DFT results

The (010) face of InGaAlP₃ [Cm, #8] (film thickness 3.9 Å) was studied in SevenNet-0+D3(BJ) (machine-learned potential), where its E_surf equals 0.81 J/m2.
A (110) film of TaTe4 (about 9 Å thick, with Se for the outermost Te) was studied in optB88-vdW, where its E_vac − E_F equals 4.29 eV.
α-CsPbI3 [Pm-3m] was studied in r²SCAN, where its average electron effective mass equals 0.18 m0.
ordered Mg₀.₅Zn₀.₅O [R3̄m, #166] was studied in PBEsol, where its cell volume per atom equals 9.5 A^3/atom.